r2SCAN gives Ga on Si's site next to vanadium (V, which isn't a vacancy) on Si's site in 4H-SiC (P63mc) (on the hexagonal site of Si and the quasi-cubic site of Si, net spin 0 μB at charge 0 and 1 μB at charge -1) (remark: such energies were too low in their lab check) a vertical photoluminescence energy for electron capture at charge 0 of 0.84 eV, a vertical photoionization energy for electron emission from charge state -1 of 1.47 eV, a vertical transition energy for radiative hole capture, initial charge state -1 of 1.14 eV and an E$_{opt}$ (vertical), hole photoionization to the valence band from charge 0 of 1.77 eV.
DD-r2SCAN predicts that S on the O site paired with the Ga vacancy (SO–VGa) in β-gallium(III) oxide (No. 12) (4 O around the Ga site (mean 1.84 Å) and 3 Ga around the O site (mean 1.87 Å), M = 1 μ_B for charge 0, 0 μ_B for charge -1) (remark: the same atoms are lower as another defect; the host also self-traps holes; such values missed their lab check) has a vertical transition energy for radiative hole capture, initial charge state -1 of 2.38 eV and an E$_{opt}$ (vertical), hole photoionization to the valence band from charge 0 of 5.06 eV.
HISS predicts that Rh on the Ti site (RhTi) in rutile (titanium dioxide) (total magnetic moment 1 μB for q = 0 and 0 μB for q = -1) (remark: depends on the cell's size; such values missed their lab check) has a vertical photoluminescence energy for electron capture at charge 0 of 1.83 eV and a vertical photoionization energy for electron emission from charge state -1 of 3.39 eV.
HISS gives Fe on the La site (FeLa) in A-lanthana (total magnetic moment 5 μB for q = 0 and 4 μB for q = -1) (remark: such values missed their lab check) a vertical photoluminescence energy for electron capture at charge 0 of 1.12 eV and a vertical photoionization energy for electron emission from charge state -1 of 4.47 eV.
r2SCAN predicts that C on the Si site paired with F on the O site (CSi–FO) in low quartz (silica) (spin state with total moment 0 μB for defect charge +1 and 1 μB for defect charge 0, metastable form of the defect at charge 0) (remark: such energies were too low in their lab check) has a vertical photoluminescence energy for electron capture at charge +1 of 0.44 eV, a vertical photoionization energy for electron emission from charge state 0 of 4.85 eV, a vertical transition energy for radiative hole capture, initial charge state 0 of 1.75 eV and an E$_{opt}$ (vertical), hole photoionization to the valence band from charge +1 of 6.17 eV.
HSE06 gives the N vacancy (VN) in cubic boron nitride (total magnetic moment 0 μB for q = +1 and 1 μB for q = 0) (remark: such energies were too low in their lab check) a vertical photoluminescence energy for electron capture at charge +1 of 0.41 eV, a vertical photoionization energy for electron emission from charge state 0 of 2.18 eV, a vertical transition energy for radiative hole capture, initial charge state 0 of 3.61 eV and an E$_{opt}$ (vertical), hole photoionization to the valence band from charge +1 of 5.38 eV.
r2SCAN predicts that a Ta interstitial (Ta$_{\mathrm{i}}$) in gallium arsenide (total magnetic moment 3 μB for q = +2 and 2 μB for q = +1) (remark: such energies were too low in their lab check) has a vertical photoluminescence energy for electron capture at charge +2 of 0.14 eV, a vertical photoionization energy for electron emission from charge state +1 of 0.48 eV, a vertical transition energy for radiative hole capture, initial charge state +1 of 0.48 eV and an E$_{opt}$ (vertical), hole photoionization to the valence band from charge +2 of 0.82 eV.
DD-r2SCAN predicts that Ti on the Hf site paired with a N interstitial (Ti$_{\mathrm{Hf}}$–N$_{\mathrm{i}}$) in monoclinic hafnia (spin state with total moment 0 μB for defect charge -1 and 1 μB for defect charge -2, metastable form of the defect at charge -1) (remark: one charge is never the lowest (negative U); the host also self-traps holes; such values missed their lab check) has a vertical transition energy for radiative hole capture, initial charge state -2 of 3.38 eV and an E$_{opt}$ (vertical), hole photoionization to the valence band from charge -1 of 5.34 eV.
DD-r2SCAN predicts that Mn on the Ga site paired with the N vacancy (MnGa–VN) in gallium nitride (spin state with total moment 4 μB for defect charge +1 and 5 μB for defect charge 0, metastable form of the defect at charge +1) (remark: such values missed their lab check) has a vertical photoluminescence energy for electron capture at charge +1 of 1.94 eV, a vertical photoionization energy for electron emission from charge state 0 of 3.29 eV, a vertical transition energy for radiative hole capture, initial charge state 0 of 0.40 eV and an E$_{opt}$ (vertical), hole photoionization to the valence band from charge +1 of 1.76 eV.
DD-r2SCAN predicts that Au on C's site in C (Fd-3m) (net spin 1 μB at charge +2 and 2 μB at charge +1) (remark: the spin is unsure; such values missed their lab check) has a vertical photoluminescence energy for electron capture at charge +2 of 4.69 eV, a vertical photoionization energy for electron emission from charge state +1 of 5.09 eV, a vertical transition energy for radiative hole capture, initial charge state +1 of 0.49 eV and an E$_{opt}$ (vertical), hole photoionization to the valence band from charge +2 of 0.89 eV.
DD-r2SCAN gives F on O's site in HfSiO4 (I41/amd) (net spin 0 μB at charge +1 and 1 μB at charge 0) (remark: one charge is never the lowest (negative U); such values missed their lab check) a vertical photoluminescence energy for electron capture at charge +1 of 0.32 eV, a vertical photoionization energy for electron emission from charge state 0 of 4.98 eV, a vertical transition energy for radiative hole capture, initial charge state 0 of 3.60 eV and an E$_{opt}$ (vertical), hole photoionization to the valence band from charge +1 of 8.27 eV.
HISS gives a Bi substitutional paired with a Se substitutional (BiSi–SeSi) in silicon (total magnetic moment 0 μB for q = +1 and 1 μB for q = 0) (remark: it has rearranged away from the named sites; such values missed their lab check) a vertical photoluminescence energy for electron capture at charge +1 of 0.08 eV, a vertical photoionization energy for electron emission from charge state 0 of 0.17 eV, a vertical transition energy for radiative hole capture, initial charge state 0 of 1.24 eV and an E$_{opt}$ (vertical), hole photoionization to the valence band from charge +1 of 1.33 eV.
r2SCAN predicts that Ni on the Y site (NiY) in cubic yttria (No. 206) (at the Y site with 6 O neighbors (average distance 2.28 Å), spin moment 1 μB in the 0 charge state and 2 μB in the -1 charge state) (remark: the host also self-traps holes; such energies were too low in their lab check) has a vertical transition energy for radiative hole capture, initial charge state -1 of 0.16 eV and an E$_{opt}$ (vertical), hole photoionization to the valence band from charge 0 of 2.44 eV.
HISS predicts that Ti on the Al site paired with a H interstitial (Ti$_{\mathrm{Al}}$–H$_{\mathrm{i}}$) in aluminum nitride (spin state with total moment 1 μB for defect charge +1 and 0 μB for defect charge 0, metastable form of the defect at charge +1) (remark: one charge is never the lowest (negative U); such values missed their lab check) has a vertical photoluminescence energy for electron capture at charge +1 of 3.60 eV, a vertical photoionization energy for electron emission from charge state 0 of 6.13 eV, a vertical transition energy for radiative hole capture, initial charge state 0 of 0.49 eV and an E$_{opt}$ (vertical), hole photoionization to the valence band from charge +1 of 3.02 eV.
HSE06 gives a vacancy of N next to interstitial H in beta-Si3N4 (P63/m) (on the N site with 3 Si neighbours at a mean 1.73 Å, net spin 1 μB at charge +1 and 0 μB at charge 0, in a metastable form at charge +1) (remark: one charge is never the lowest (negative U); such energies were too low in their lab check) a vertical photoluminescence energy for electron capture at charge +1 of 3.28 eV and an E$_{opt}$ (vertical), hole photoionization to the valence band from charge +1 of 2.49 eV.
DD-r2SCAN predicts that W on the Hf site paired with a H interstitial (W$_{\mathrm{Hf}}$–H$_{\mathrm{i}}$) in ordered Hf$_{0.5}$Zr$_{0.5}$O$_{2}$ (No. 7) (spin state with total moment 1 μB for defect charge +2 and 2 μB for defect charge +1, metastable form of the defect at charge +2) (remark: the pair isn't bound at some charges; the host also self-traps holes; such values missed their lab check) has a vertical transition energy for radiative hole capture, initial charge state +1 of 2.38 eV and an E$_{opt}$ (vertical), hole photoionization to the valence band from charge +2 of 4.20 eV.
HSE06 gives Al on the Ge site (AlGe) in α-quartz germania (No. 152) (total magnetic moment 1 μB for q = 0 and 0 μB for q = -1) (remark: such energies were too low in their lab check) a vertical photoluminescence energy for electron capture at charge 0 of 2.80 eV, a vertical photoionization energy for electron emission from charge state -1 of 4.92 eV, a vertical transition energy for radiative hole capture, initial charge state -1 of 0.66 eV and an E$_{opt}$ (vertical), hole photoionization to the valence band from charge 0 of 2.79 eV.
r2SCAN gives Ni on the Zr site (NiZr) in monoclinic zirconium dioxide (total magnetic moment 2 μB for q = -2 and 1 μB for q = -3) (remark: one charge would lose its carrier to a band; the host also self-traps holes; such energies were too low in their lab check) a vertical transition energy for radiative hole capture, initial charge state -3 of 2.74 eV.
r2SCAN gives interstitial Ag in α-Al2O3 (R-3c) (net spin 1 μB at charge +2 and 0 μB at charge +1) (remark: the same atoms are lower as another defect; such energies were too low in their lab check) a vertical photoluminescence energy for electron capture at charge +2 of 4.60 eV, a vertical photoionization energy for electron emission from charge state +1 of 6.96 eV, a vertical transition energy for radiative hole capture, initial charge state +1 of 0.19 eV and an E$_{opt}$ (vertical), hole photoionization to the valence band from charge +2 of 2.55 eV.
DD-r2SCAN predicts that Sn on the In site paired with the In vacancy (SnIn–VIn) in cubic indium(III) oxide (first In site 6-coordinate by O, mean 2.18 Å, second In site 6-coordinate by O, mean 2.19 Å, spin-only moments 1 μB (charge +1) and 0 μB (charge 0)) (remark: one charge is never the lowest (negative U); the host also self-traps holes; such values missed their lab check) has a vertical transition energy for radiative hole capture, initial charge state 0 of 0.85 eV.